Computed values

compound	case	theory	remark	forward barrier [eV]	reverse barrier [eV]	reaction energy (final less initial state) [eV]
regular Si-O bond in the near-interface region of SiO2 on the polar surfaces of the 4H polytype of SiC (model 3)	0.2 Å into the amorphous SiO2 from interface 1, the Si face, (0001), of 4H-SiC against SiO2, total charge 0, reaction: Si-O + HF → Si-F + H-O	r2SCAN+rVV10	one path at one site in one model; not checked against measurements	0.74	1.56	-0.82